DFT results

We ran PBEsol ΔSCF on r2SCAN+rVV10 geometries on a surface Co atom (bonded to 9 Co, and to F of the adsorbate; level with the adsorbate-free surface's top heavy atom; one of 6 alike) beside reacted SF4 (split into F2S (on Co) and 2 × F (on Co)) on bare Co(0001) surface (surface concentration Γ = 1.19 nm⁻²) (remark: its lab check passed, but had no case like this; other products may be lower; about the mean of a spin-split line) and found that its core-level Co 2p3/2 binding-energy shift (relative to the substrate's own line) is -0.17 eV.
When a surface Co atom (bonded to 7 Si, and to Cl of the adsorbate; 0.5 Å below the adsorbate-free surface's top heavy atom; one of 2 alike) beside reacted SnCl4 (split into Cl2Sn (on Co and Si) and 2 × Cl (on Co and Si)) on bare CoSi2(111), ending in a Si-Co-Si trilayer (coverage 0.91 per nm²) is calculated with PBEsol ΔSCF on r2SCAN+rVV10 geometries (remark: its lab check passed, but had no case like this; other products may be lower), the core-level Co 2p3/2 binding-energy shift (relative to the substrate's own line) is -0.21 eV.